We ran r²SCAN+rVV10 on the reaction Y-O + H2 → Y-H + H-O of one molecule with one Y-O bond in Y2O3 (amorphous) (molecule-free reference at a typical 2.29 Å bond, attacked Y 6-fold coordinated by O, leaving O bound to 4 Y at 99°, 114° and 120° to the bond) (remark: a learned potential made the glass) and found that its atoms-in-molecules (AIM) charge on the Y undergoing attack is 2.23 e and its QTAIM charge of the leaving O atom is -1.46 e.

When the reaction Y-O + NH3 → Y-NH2 + H-O of one molecule with one Y-O bond in Y2Si2O7 (amorphous) (site: 2.37 Å Y–O bond (typical), attacked Y CN 7 (O), leaving O with 1 Si and 2 Y neighbours at 87° and 129° to the bond, transition state) is calculated with r²SCAN+rVV10 (remark: a learned potential made the glass; other bonds change too; the attacked bond doesn't fully break), the atoms-in-molecules (AIM) charge on the Y undergoing attack is 2.27 e, the QTAIM charge of the leaving O atom is -1.48 e, the QTAIM charge of the molecule's N atom is -1.41 e and the Bader charge on the transferred H atom is 0.64 e.